1. CsCaCO3F in P-6m2: SCAN+rVV10 (remark: doubtful) hole mass (harmonic mean over directions) 1.669 m_e
2. ordered AlP₀.₇₅As₀.₂₅ in No. 38: r2SCAN meta-GGA hole mass (harmonic mean over directions) 0.355 m_e
3. ordered Cs₀.₂₅Rb₀.₅K₀.₂₅H in No. 65: AM05 hole mass (harmonic mean over directions) 0.894 m_e, energy of mixing from Rb3KH4 and Cs3KH4 in the Cmmm structure 1.166 meV/atom
4. Li₂ThBr₂I₄ in No. 12: DFT (PBEsol) (remark: doubtful) hole mass (harmonic mean over directions) 1.406 m_e
5. AgGaP₂S₆ in No. 5: rVV10 hole mass (harmonic mean over directions) 0.839 m_e, shear modulus (Hill average) 16.03 GPa, Young's modulus (Hill average) 41.52 GPa, Poisson's ratio (Hill average) 0.295
6. K₂NiBr₅ in No. 107: HSE06 hybrid DFT (remark: doubtful) hole mass (harmonic mean over directions) 0.677 m_e
7. chalcopyrite zinc silicon nitride: WC hole mass (harmonic mean over directions) 1.162 m_e
8. RbNaTeBr₆ in No. 149: r2SCAN meta-GGA (remark: doubtful) hole mass (harmonic mean over directions) 5.518 m_e
9. InGaAlP3 in Imm2: DFT-LDA hole mass (harmonic mean over directions) 0.228 m_e
10. BaAl₂Ge₂O₈ in No. 147: HSE06 hybrid DFT (remark: doubtful) hole mass (harmonic mean over directions) 6.518 m_e
11. barium orthostannate (Ba₂SnO₄) in No. 55: r²SCAN+rVV10 hole mass (harmonic mean over directions) 1.676 m_e
12. Ga3BP4 in Cm: DFT-LDA hole mass (harmonic mean over directions) 0.288 m_e, shear modulus (Hill average) 62.67 GPa, Young's modulus (Hill average) 156.3 GPa, highest zone-centre vibration of the computed cell 624.2 cm⁻¹, energy of mixing from BP and GaP in the P63mc structure 169.3 meV/atom, Poisson's ratio (Hill average) 0.247
13. ordered Al₀.₇₅Ga₀.₂₅O in No. 5: DFT (PBEsol) hole mass (harmonic mean over directions) 1.060 m_e, shear modulus (Hill average) 55.43 GPa, Young's modulus (Hill average) 140.3 GPa, highest zone-centre vibration of the computed cell 702.6 cm⁻¹, energy of mixing from GaO and AlO in the Immm structure -27.96 meV/atom, Poisson's ratio (Hill average) 0.265
14. SrB₂C₂ in No. 140: DFT (PBEsol) (remark: doubtful: the gap is so narrow that the bands may be inverted) hole mass (harmonic mean over directions) 0.513 m_e
15. SrBaF4 in R-3m: DFT (PBEsol) (remark: doubtful) hole mass (harmonic mean over directions) 4.985 m_e
16. cadmium orthogermanate (Cd₂GeO₄) in No. 121: r²SCAN+D3(BJ)-ATM hole mass (harmonic mean over directions) 2.279 m_e
17. LuH₂Se₂Cl in No. 11: DFT-LDA (remark: doubtful: it relaxed to a cell whose proportions differ from the given one's by over 8%) hole mass (harmonic mean over directions) 0.528 m_e
18. zinc metasilicate (ZnSiO₃) in No. 161: DFT (PBEsol) hole mass (harmonic mean over directions) 1.986 m_e, shear modulus (Hill average) 146.0 GPa, Young's modulus (Hill average) 366.5 GPa, elastic constant C11 511.2 GPa, elastic constant C12 191.7 GPa
19. Mg4Zn3O7 in I4/mmm: DFT-LDA hole mass (harmonic mean over directions) 0.840 m_e
20. tetragonal antiperovskite Li₂HOCl: HSE06+D3(BJ) (remark: doubtful) hole mass (harmonic mean over directions) 1.282 m_e
21. FrOsF₆ in No. 148: SCAN+rVV10 (remark: doubtful) hole mass (harmonic mean over directions) 5.057 m_e
22. ordered Cd₂Si₀.₅Ge₀.₅O₄ in No. 216: DFT (PBEsol) hole mass (harmonic mean over directions) 1.171 m_e, shear modulus (Hill average) 49.60 GPa, Young's modulus (Hill average) 135.0 GPa, elastic constant C11 227.3 GPa, elastic constant C12 129.4 GPa
23. ordered Mg₀.₄Zn₀.₆S₀.₈Se₀.₂ in No. 44: WC (remark: doubtful) hole mass (harmonic mean over directions) 0.502 m_e
24. Sc₄In₃N₇ in No. 71: DFT (PBEsol) (remark: doubtful) hole mass (harmonic mean over directions) 0.467 m_e
25. CdZn₃SiO₆ in No. 160: r²SCAN+D3(BJ) hole mass (harmonic mean over directions) 0.739 m_e
26. MgHg₂Te₃ in No. 36: WC hole mass (harmonic mean over directions) 0.147 m_e, shear modulus (Hill average) 11.62 GPa, Young's modulus (Hill average) 31.95 GPa, Poisson's ratio (Hill average) 0.374, longitudinal speed of sound in a polycrystal 2.992 km/s
27. Sn₂PtS₄Se₂ in No. 156: TASK hole mass (harmonic mean over directions) 1.568 m_e
28. ZnBiAsSe in No. 160: MVS hole mass (harmonic mean over directions) 0.384 m_e
29. Ca₃PbTe₂Br₄ in No. 6: r²SCAN+rVV10 hole mass (harmonic mean over directions) 0.779 m_e, highest zone-centre vibration of the computed cell 219.1 cm⁻¹, energy of mixing from Pb2TeBr2 and Ca2TeBr2 in the R-3m structure 0.147 meV/atom
30. Mg3Zn4Se7 in R3: r²SCAN+rVV10 hole mass (harmonic mean over directions) 0.393 m_e
31. LuAu₂GaS₄ in No. 82: MVS hole mass (harmonic mean over directions) 1.901 m_e
32. ordered SnSe₁.₇₅S₀.₂₅ in No. 8: r2SCAN meta-GGA hole mass (harmonic mean over directions) 0.535 m_e